Calculated properties

[r²SCAN+rVV10] a free-standing (001) film of 6 cation layers cut from tetragonal (P42/nmc) ZrO2, indexed on a 3.6 × 3.6 × 5.2 Å cell, with 2 NH3 taken up on each face per 26 Å² cell (remark: not checked against measurements; it may have no barrier to the lower form; only metastable): mean effective coordination number CN_eff for cation plane 1 from the top surface and its counterpart from the bottom surface = 5.3, mean effective coordination number CN_eff for cation plane 2 from the top surface and its counterpart from the bottom surface = 5.6, mean effective coordination number CN_eff for cation plane 3 from the top surface and its counterpart from the bottom surface = 6.1
[PBEsol] epsilon-NiIn (space group P6/mmm), r2SCAN structure: v_F (Fermi-surface average) = 6.79 ×10⁵ m/s
[r²SCAN+rVV10] (Al,Ce):Hf0.5Zr0.5O2, tetragonal P42/nmc, 12.5% Al plus 6.25% Ce cation-site substitution with compensating vacancies on 3.12% of O sites, no applied stress, one SQS realization with cell contents Hf13Zr13Al4Ce2O62 (remark: this method missed its lab check; the tetragonal cell is distorted, and is tetragonal only on average): mean strain-clamped static permittivity, electronic plus ionic = 26.4, ε_min^S (static, smallest principal value) = 21.4, middle eigenvalue of the static dielectric tensor at fixed strain = 27.2, maximum principal value of the clamped static dielectric tensor (constant strain) = 30.5
[PBEsol] antimony-doped tetragonal ZrO2 (space group P42/nmc) with Sb on 18.8% of its cation sites and compensating vacancies on 4.69% of its O sites, no applied stress, one SQS realization with cell contents Zr26Sb6O61 (remark: the same calculation in r2SCAN+rVV10 missed its lab check; the tetragonal cell is distorted, and is tetragonal only on average): mean strain-clamped static permittivity, electronic plus ionic = 35.1, ε_min^S (static, smallest principal value) = 27.0, middle eigenvalue of the static dielectric tensor at fixed strain = 37.2, maximum principal value of the clamped static dielectric tensor (constant strain) = 41.3
[B2GP-PLYP-D3(BJ)//ωB97X-D3(BJ)] gas-phase dissociative electron attachment e⁻ + TiCp2Cl2 → TiCpCl2⁻ + Cp (remark: not checked against measurements): thermodynamic threshold (T = 0 K) = 1.53 eV
[rev-vdW-DF2] atomic O adlayer on Si-terminated hexagonal MoSi2(10-11), slab area 1.07 × 10⁻¹⁴ cm² per cell (remark: the surface itself rearranges; at best metastable in rev-vdW-DF2): work function Φ at 20.6 nm⁻² = 5.83 eV, mean Bader charge per adsorbate at 20.6 per nm² = -1.52 e
[HSE06-D3(BJ)//r²SCAN+rVV10] amorphous TiO2 with 4.1 OH per nm², reaction O-[C3H9Si]* + Hf(NMe2)4 → O-Hf(NMe2)3* + [C3H9Si]NMe2 (Hf(NMe2)4 = tetrakis(dimethylamido)hafnium) at a full inhibitor layer of (dimethylamino)trimethylsilane (bound by SiMe3(NMe2) + H* → SiC3H9* + C2H7N; 3.4 per nm²), 1.46 nm² cell (remark: not checked against measurements; from a constrained structure, not a true saddle; one patch of a glass that a learned potential made): E_TS − E(separated reactants) = 0.85 eV, energy barrier with respect to the adsorbed state = 1.56 eV
[r2SCAN] amorphous GaZnO_x (Ga/Zn = 2/1), O atom (neighbours Ga at 1.87 Å (which has 5 O), Ga at 1.92 Å (3 O), Zn at 1.93 Å (4 O); 3.07 Å from the defect) at an O vacancy (charge 0; the missing O was bonded to 3 Ga; nearest metals Ga at 1.6 Å, Ga at 1.7 Å, Ga at 2.4 Å, Ga at 2.8 Å and Zn at 3.1 Å) (remark: such values missed their lab check; a learned potential made the glass; includes a lasting rearrangement of the glass): ¹⁷O quadrupole coupling C_Q (eQV_zz/h) = 4.94 MHz, quadrupolar asymmetry parameter η_Q = 0.58
[PBE0-D3(BJ)/SMD//B3LYP-D4 with no outer waters and a literature proton hydration energy] ionization equilibrium H2CO3 ⇌ H⁺ + HCO3⁻ (aqueous), ligand, in any protonation state: carbonate (remark: the same calculation in ωB97M-V/SMD missed its lab check; the method's mean absolute error on like measurements is 3.8 log units): −log₁₀ K_a (T = 25 °C) = 4.4
[r²SCAN-D4//ωB97X-D3(BJ)] gas-phase dissociative ionization e⁻ + GaCpCl2 → GaCl2⁺ + Cp + 2 e⁻ (remark: not checked against measurements): thermodynamic threshold (T = 0 K) = 10.77 eV
[HSE06] beta-silicon nitride (space group #176), H_i-B_Si complex, μ_tot(q = -1) = 1 μB, μ_tot(q = -2) = 0 μB, q = -1 in a metastable atomic configuration (remark: it has rearranged away from the named sites; one charge is never the lowest (negative U); the pair isn't bound at some charges; such values missed their lab check): luminescence band width at 0 K for capture of an electron by the defect with charge -1 = 0.69 eV
[r²SCAN-D4//PBE0-D3(BJ)] gas-phase reaction Ni(acac)2 → Ni(acac)(CH3) + CH3C(O)CHCO, acac: acetylacetonate (remark: the same calculation in ωB97M-V missed its lab check on main-group barriers; the saddle lies below the separated products; the program warned about an electronic state; a ground state's spin is unsure; a bond opens before this saddle, over an unknown barrier; the products need a change of spin): enthalpy of activation at 298 K for a single step = 168.0 kJ mol⁻¹
[r²SCAN on r²SCAN+rVV10 geometries] pristine ruthenium (0001) substrate, surface Ru atom (bonded to 9 Ru, and to C of the adsorbate; 0.1 Å above the adsorbate-free surface's top heavy atom) beside reacted COS (split into CO (on Ru) and S (on Ru)), adsorption density 0.99 nm⁻² (remark: other products may be lower): Ru Bader charge (ground state) = 0.07 e, Bader atomic charge q(Ru) in the core-hole final state, hole charge counted = -0.24 e
[scalar-relativistic Hartree-Fock] pair of neutral C and Te atoms in vacuum, energies in the center-of-mass system, collision at zero impact parameter, lowest state found (remark: not checked against measurements): apsis of the collision at 1 eV = 1.579 Å, apsis of the collision at 3 eV = 1.504 Å, apsis of the collision at 10 eV = 1.357 Å, apsis of the collision at 30 eV = 1.165 Å, apsis of the collision at 100 eV = 0.893 Å, apsis of the collision at 300 eV = 0.652 Å
[LAK on r²SCAN geometries] amorphous In-Ga-Zn oxide (In:Ga:Zn = 3:1:2), O atom (bonded to 1 In, 2 Ga and 1 Zn at 1.85 to 2.36 Å), defect-free, quenched sample 6 (remark: such values missed their lab check; a learned potential made the glass): ¹⁷O quadrupole coupling C_Q (eQV_zz/h) = -2.51 MHz
[DD-r²SCAN] alpha-quartz SiO2 (space group P3221), P on Si's site next to a vacancy of O, net spin 1 μB at charge +2 and 0 μB at charge +1, in a metastable form at charge +1 (remark: such values missed their lab check): luminescence band width at 0 K for capture of an electron by the defect with charge +2 = 0.86 eV, PL band width W(0 K) for hole capture by the +1 state = 0.78 eV
[r2SCAN] amorphous In-Ga-Zn-O (In:Ga:Zn = 2:2:1), O atom (bonded to 1 In, 1 Ga and 1 Zn; 3.06 Å from the defect) at interstitial H (charge -1; as H on metal; nearest metals In at 1.7 Å, Ga at 2.5 Å, Ga at 2.6 Å, Zn at 3.2 Å and Ga at 3.3 Å) (remark: not checked against measurements; a learned potential made the glass; usually not the lowest form at this charge; includes a lasting rearrangement of the glass; without the cell's charged background, about 0.2 eV higher per unit of positive charge; with the core hole its sign may differ): O 1s BE shift (initial state only) vs. mean O BE of the defect-free film = -0.65 eV, initial-state ΔBE(O 1s) vs. the same atom without the defect = -0.02 eV
[B2GP-PLYP-D3(BJ)//ωB97X-D3(BJ)] appearance of Cl⁺ from gaseous GaCl3(CO) under electron impact (co-products: GaCl2(CO) + 2 e⁻) (remark: not checked against measurements): thermodynamic threshold (T = 0 K) = 17.15 eV
[r²SCAN-D4//ωB97X-D3(BJ)] gas-phase ion-pair formation e⁻ + Ge(OMe)2 → Ge(OMe)⁺ + OCH3⁻ + e⁻ (remark: not checked against measurements): thermodynamic threshold (T = 0 K) = 8.95 eV
[ωB97M(2)//PBE0-D3(BJ)] gas-phase reaction Ga(NEt2) → GaH + EtN=CHMe (remark: not checked against measurements; the saddle lies below the separated products): ΔH‡ (298 K), one step = 134.9 kJ mol⁻¹
[r²SCAN+rVV10] AlN(10-10) with all Al on-top sites singly occupied by NH2 and all N on-top sites by H, band of the bend of NH bonded to three Al (the lower in wavenumber of 2 such; 2 modes per cell) at the reacting site before the step N-H* + SiMe3(NMe2) → N-SiMe3* + HNMe2, computational cell 0.9 nm² in area: ν̃_harm of the band's lowest-wavenumber component = 941 cm⁻¹, position of the band's highest-lying mode in the harmonic approximation = 946 cm⁻¹
[rev-vdW-DF2] surface reaction SiH4_ads + Br_ads → SiH3_ads + HBr_ads on Si-terminated C54-TiSi2(111) (remark: not checked against measurements; a pose with a barely broken bond is lower): reaction energy at infinite separation of the adsorbed species = 0.72 eV
[r²SCAN-D4//ωB97X-D3(BJ)] gaseous Nb(O)Me3, name: trimethyloxoniobium (remark: not checked against measurements): vertical ionization potential = 9.63 eV, adiabatic ionisation energy = 9.05 eV, vertical EA = 0.07 eV, adiabatic electron affinity EA_ad = 0.50 eV, anion vertical detachment energy = 0.96 eV
[transition-state theory on rev-vdW-DF2//r²SCAN+rVV10] dimerized Si(100)-(2×1) surface saturated with one H atom per dimer atom, reaction Si-H* + SiH2I2 → Si-I* + SiH3I, 1.18 nm² periodic slab, gas held at 10 Pa (remark: this method missed its lab check on sticking probabilities): Arrhenius activation energy at 250 °C, relative to the adsorbed state = 1.29 eV, log10 of the surface reaction rate constant relative to the adsorbed state, k in s⁻¹, T = 250 °C = 0.7, log10 of the reverse rate constant in s⁻¹ at 250 °C = -1.5, log10 of the reaction probability at 250 °C = -13.6